{"compound": "Pt2Ge", "space_group": "P31m", "system": "neutral Ge vacancy (site 1 of 2), 27-atom cell", "method": "GGA-PBEsol", "average DOS within approximately ±0.4 eV of the Fermi level [states/eV per atom]": 0.409}
{"compound": "Hf2Ti2C3N", "space_group": "R3m", "system": "B substituting for C (site 2 of 3), 16.7% B", "method": "GGA-PBE", "average DOS within approximately ±0.4 eV of the Fermi level [states/eV per atom]": 0.220}
{"compound": "trigonal PbSiGe2", "space_group": "P3m1", "system": "neutral missing Ge atom (V_Ge) (next to 1 Pb and 3 Si), 32-atom simulation cell", "method": "r²SCAN", "average DOS within approximately ±0.4 eV of the Fermi level [states/eV per atom]": 0.268}
{"compound": "rhombohedral InScGe2Sb2Te8", "space_group": "R3m", "method": "rev-vdW-DF2", "average DOS within approximately ±0.4 eV of the Fermi level [states/eV per atom]": 0.233}
{"compound": "hexagonal titanium molybdenum sulfide TiMoS4", "space_group": "P-6m2", "method": "PBE+D2", "remark": "doubtful", "average DOS within approximately ±0.4 eV of the Fermi level [states/eV per atom]": 0.212}
{"compound": "tetragonal Au8Pd4In3Bi intermetallic", "space_group": "I4/mmm", "method": "GGA-PBEsol", "average DOS within approximately ±0.4 eV of the Fermi level [states/eV per atom]": 0.388, "mixing energy relative to Au2PdIn and Au2PdBi in the P4/mmm structure [meV atom⁻¹]": 9.600}
{"compound": "C54-TiSi2", "system": "Sn dopant on a Si site (Sn_Si), 6.25% Sn doping, -3% biaxial strain in the (010) plane", "method": "GGA-PBE", "average DOS within approximately ±0.4 eV of the Fermi level [states/eV per atom]": 0.352}
{"compound": "monoclinic Mo2W2Ge3Si5", "space_group": "Pm", "system": "neutral H in an interstitial position (H_i), 24-atom simulation cell", "method": "optB88-vdW", "average DOS within approximately ±0.4 eV of the Fermi level [states/eV per atom]": 0.182}
{"compound": "tetragonal tantalum niobium carbide TaNb2C3", "space_group": "I4/mmm", "method": "SCAN", "average DOS within approximately ±0.4 eV of the Fermi level [states/eV per atom]": 0.308}
{"compound": "monoclinic TiWAl2Sn2 intermetallic", "space_group": "Cc", "method": "revTPSS", "average DOS within approximately ±0.4 eV of the Fermi level [states/eV per atom]": 0.532}
{"compound": "NbMoS2Se2", "space_group": "P3m1", "method": "PBE+D3(BJ)", "remark": "doubtful", "average DOS within approximately ±0.4 eV of the Fermi level [states/eV per atom]": 0.386}
{"compound": "Mg3PdCu8", "space_group": "P-4m2", "system": "neutral Cu vacancy (6-fold site), 24-atom cell", "method": "GGA-PBEsol", "average DOS within approximately ±0.4 eV of the Fermi level [states/eV per atom]": 0.350}
{"compound": "orthorhombic hafnium titanium niobium nitride HfTiNb2N4", "space_group": "Pmm2", "system": "neutral missing N atom (V_N) (next to 2 Hf, 2 Nb and 2 Ti), 32-atom simulation cell", "method": "GGA-PBE", "average DOS within approximately ±0.4 eV of the Fermi level [states/eV per atom]": 0.407}
{"compound": "orthorhombic Ru", "space_group": "Cmcm", "method": "r²SCAN", "average DOS within approximately ±0.4 eV of the Fermi level [states/eV per atom]": 0.774}
{"compound": "1T-TiSe2", "space_group": "P-3m1", "system": "In dopant on a Ti site (In_Ti), sublattice concentration 1/9", "method": "PBE+D3(BJ)", "average DOS within approximately ±0.4 eV of the Fermi level [states/eV per atom]": 0.350}
{"compound": "orthorhombic cobalt nickel silicide CoNi3Si8", "space_group": "Pmmm", "system": "Sb dopant on a Si site (Sb_Si) (next to 1 Co and 3 Ni), sublattice concentration 1/16", "method": "GGA-PBE", "average DOS within approximately ±0.4 eV of the Fermi level [states/eV per atom]": 0.264}